Calculated properties

BiWSbO6 (Pca21) by r2SCAN+rVV10 -> calculated bandgap 2.0 eV
orthorhombic Ca5Sb2Te2 (Cmce) by HSE06 -> calculated bandgap 1.2 eV
hexagonal GeTa5N4 (P-6m2) by r2SCAN -> calculated bandgap 0.0 eV
CuHgAlTe3 (P2221) by HSE06 -> calculated bandgap 1.2 eV
orthorhombic intermetallic Mg2Ga (Pnma) by r2SCAN -> calculated bandgap 0.0 eV
GaHf5N8 (F-43m) by PBEsol -> calculated bandgap 0.0 eV
tetragonal beryllium chromium oxide Be19CrO20 (P-4m2) by r2SCAN+U -> calculated bandgap 1.9 eV
trigonal SnGe2O6 (P-31m) by evGW0 -> calculated bandgap 4.3 eV